HSE06 on r2SCAN+rVV10 geometries predicts that Hf0.5Zr0.5O2 in the antipolar Pbca structure, dual-substituted on the cation sublattice with 3.12% Ba and 6.25% Ta (stress-free, one quasi-random Zr15Hf14Ta2BaO64 cell) (remark: not checked against measurements) has an energy above the polar orthorhombic phase (Pca2_1) of -11.2 meV per formula unit.
DFT (PBEsol) gives Li/Al co-doped zinc-blende ZnO (16.7% Li and 16.7% Al, as fractions of cation sites) (stress-free, one quasi-random Zn32Li8Al8O48 cell) (remark: not checked against measurements) an energy relative to the wurtzite phase of -6.5 meV per formula unit.
PBE0-D3(BJ) on r2SCAN+rVV10 geometries predicts that the reaction Ge-O + HCl → Ge-Cl + H-O of one molecule with one Ge-O bond in non-crystalline GeO2 (at one 1.74 Å bond picked as typical, with the attacked Ge bonded to 4 O, and the leaving O to 2 Ge at an angle of 126° to the bond) (remark: a learned potential made the glass) has a calculated gamma-point energy gap of the simulation cell before exposure to the molecule of 5.89 eV and a calculated Γ-point band gap of the supercell in the pre-reaction complex of 5.48 eV.
collision-limit rate theory on PW6B95-D3(BJ)//ωB97X-D3(BJ) gives the gas-phase reaction Al(CH3CH(CH3)O)(CH3)2 + Si(OH)2(OSiH3)2 → Al(OSi(OH)(OSiH3)2)(CH3)2 + CH3CH(CH3)OH (second reactant: a molecular model of a geminal silanol; surface modeled: silica) (remark: not checked against measurements; no saddle was found, and the real rate may be far lower; the pair has a much lower bound form, so the molecule may stay on the site instead; the new group bends back onto the metal, which a surface may not allow) an upper limit to log₁₀ k at 100 °C (high-pressure limit, k in cm³ molecule⁻¹ s⁻¹) of -9.6, an upper limit to log₁₀ k at 200 °C (high-pressure limit, k in cm³ molecule⁻¹ s⁻¹) of -9.5, an upper limit to log₁₀ k at 300 °C (high-pressure limit, k in cm³ molecule⁻¹ s⁻¹) of -9.5 and an upper limit to log₁₀ k at 400 °C (high-pressure limit, k in cm³ molecule⁻¹ s⁻¹) of -9.4.